Computed values

crystal, symmetry, system, functional, remark, theoretical energy gap [eV]
Ni₅Al, Pmmn, -, HISS, doubtful: it relaxed to a cell whose proportions differ from the given one's by over 8%, 0.00
NaLuO2, I41/amd, -, HSE06, -, 5.74
Mg₂ZnS₂Te, P3m1, in the Mg₂SnS₂Te lattice, r2SCAN, -, 0.16
Ti₄Al₃, P6/mmm, -, HSE06, -, 0.00
Pt₂B, P4/mmm, -, LDA, -, 0.00
RuN₃O₃Cl, P6₃mc, -, mTASK, -, 1.89
thortveitite-type Mn₂As₂O₇, -, FM ordering, HSE06, -, 2.62
RbLiHgTe₂, I4̄m2, -, LC-ωPBE, -, 5.83
Mg₂Ga₂Sn₃, P1̄, in the In₂Ga₂Sn₃ lattice, r2SCAN, -, 0.00
Pb₂Zn₂SSe₃, R3m, -, PBEsol, -, 0.36
Pb₂ZnGe₂O₇, P4̄2₁m, under an applied pressure of 3 GPa, mBJ, -, 3.55
BaSiTe₃, C2/m, -, DD-RSH-CAM, -, 1.88